{"compound": "HgMgSeTe", "space_group": "#25", "system": "cell parameters taken from CdHgSeTe", "method": "GGA-PBE", "average nearest-neighbor distance [Å]": 2.738, "mean bond length between the Mg site and its 4 nearest neighbours [Å]": 2.750}
{"compound": "tungsten tin hafnium selenide WSnHfSe6", "space_group": "#156", "system": "cell parameters taken from VSnHfSe6", "method": "rev-vdW-DF2", "average nearest-neighbor distance [Å]": 2.657, "mean bond length between the W site and its 6 nearest neighbours [Å]": 2.609}
{"compound": "Ag4ClN", "space_group": "#187", "system": "cell parameters taken from Na4NCl", "method": "rev-vdW-DF2", "average nearest-neighbor distance [Å]": 2.590, "average Ag-site bond length (first coordination sphere) [Å]": 2.748}
{"compound": "barium calcium iridium oxide BaCaIrO4", "space_group": "#107", "system": "cell parameters taken from BaSrIrO4", "method": "GGA-PBEsol", "average nearest-neighbor distance [Å]": 2.157, "mean bond length between the Ca site and its 9 nearest neighbours [Å]": 2.650}
{"compound": "MnNi3 intermetallic", "space_group": "#221", "system": "(110) plane strained biaxially by +1.6%, remaining dimensions unchanged", "method": "DFT-LDA", "average nearest-neighbor distance [Å]": 2.444, "smallest first-neighbour distance of nickel [Å]": 2.444, "longest center-to-vertex distance in the Ni coordination polyhedron [Å]": 2.483}
{"compound": "molybdenum diselenide (MoSe2)", "system": "two-dimensional crystal, uniaxial ΔL/L0 = +2.4% along the in-plane direction orthogonal to a shortest lattice vector", "method": "GGA-PBE", "average nearest-neighbor distance [Å]": 2.543, "height difference Δz between the highest and lowest atoms [Å]": 3.317, "smallest first-neighbour distance of selenium [Å]": 2.543, "longest center-to-vertex distance in the Se coordination polyhedron [Å]": 2.563, "lateral strain ε_lat (in-plane) [%]": -0.494}
{"compound": "iron selenide (FeSe)", "system": "two-dimensional crystal, ε_biax = -2% in plane", "method": "GGA-PBEsol", "remark": "doubtful", "average nearest-neighbor distance [Å]": 2.274, "height difference Δz between the highest and lowest atoms [Å]": 2.847, "smallest first-neighbour distance of iron [Å]": 2.274, "longest center-to-vertex distance in the Fe coordination polyhedron [Å]": 2.508}
{"compound": "copper gold zinc germanide CuAuZn2Ge2", "space_group": "#160", "system": "-3% [0001] uniaxial strain, lateral dimensions fixed", "method": "GGA-PBEsol", "average nearest-neighbor distance [Å]": 2.455, "smallest first-neighbour distance of germanium [Å]": 2.386, "longest center-to-vertex distance in the Ge coordination polyhedron [Å]": 3.040}
{"compound": "CdGeO6Ti2", "space_group": "#146", "system": "cell parameters taken from MgGeTi2O6", "method": "GGA-PBE", "average nearest-neighbor distance [Å]": 1.931, "mean bond length between the Cd site and its 6 nearest neighbours [Å]": 2.283}
{"compound": "platinum antimonide Pt3Sb", "space_group": "#139", "system": "+0.75% [100]/[001] shear strain", "method": "GGA-PBE", "average nearest-neighbor distance [Å]": 2.797, "smallest first-neighbour distance of platinum [Å]": 2.795, "longest center-to-vertex distance in the Pt coordination polyhedron [Å]": 3.111}
{"compound": "molybdenum rhenium sulfide MoReS4", "system": "two-dimensional crystal, ε_biax = -1.6% in plane", "method": "GGA-PBE", "average nearest-neighbor distance [Å]": 2.392, "height difference Δz between the highest and lowest atoms [Å]": 3.332, "smallest first-neighbour distance of rhenium [Å]": 2.377, "longest center-to-vertex distance in the Re coordination polyhedron [Å]": 2.408}
{"compound": "manganese aluminum antimonide Mn2AlSb", "space_group": "#4", "system": "cell parameters taken from Mn2AlAs", "method": "GGA-PBE", "average nearest-neighbor distance [Å]": 2.426, "mean bond length between the Sb site and its 7 nearest neighbours [Å]": 2.545}
{"compound": "lead zirconium hafnium oxide Pb2ZrHfO6", "space_group": "#99", "system": "(001) plane strained biaxially by +1%, remaining dimensions unchanged", "method": "GGA-PBE", "average nearest-neighbor distance [Å]": 2.162, "smallest first-neighbour distance of oxygen [Å]": 1.981, "longest center-to-vertex distance in the O coordination polyhedron [Å]": 2.252}
{"compound": "lithium calcium germanate (Li2CaGeO4)", "space_group": "#121", "system": "(001) plane strained biaxially by -1.5%, remaining dimensions unchanged", "method": "GGA-PBEsol", "average nearest-neighbor distance [Å]": 1.876, "smallest first-neighbour distance of oxygen [Å]": 1.765, "longest center-to-vertex distance in the O coordination polyhedron [Å]": 1.928}
{"compound": "HfTa3C4", "space_group": "Pm-3m", "system": "on the lattice of Ta3NbC4", "method": "GGA-PBEsol", "average nearest-neighbor distance [Å]": 2.221, "mean bond length between the Hf site and its 6 nearest neighbours [Å]": 2.221}
{"compound": "CHfNTi", "space_group": "#160", "system": "+1% [11-20] uniaxial strain, lateral dimensions fixed", "method": "GGA-PBE", "average nearest-neighbor distance [Å]": 2.207, "smallest first-neighbour distance of hafnium [Å]": 2.255, "longest center-to-vertex distance in the Hf coordination polyhedron [Å]": 2.269}